Computed values

r2SCAN meta-GGA run on calcium zirconium trioxide (CaZrO3) (space group R-3) finished: minimum optical phonon frequency ω_min at the Γ point (imaginary modes negative) = 161.8 cm⁻¹, ⟨ε∞⟩ = 3.817, long-wavelength index of refraction (isotropic average) = 1.954, refractive index difference ne − no = -0.130 [experiment: CaZrO3 (orthorhombic perovskite, Pnma): refractive index = 2.06 (at 589 nm, greatest principal value)]
HSE06 hybrid DFT run on InGa3P2As2 (space group P3m1), 1 GPa finished: minimum optical phonon frequency ω_min at the Γ point (imaginary modes negative) = 49.07 cm⁻¹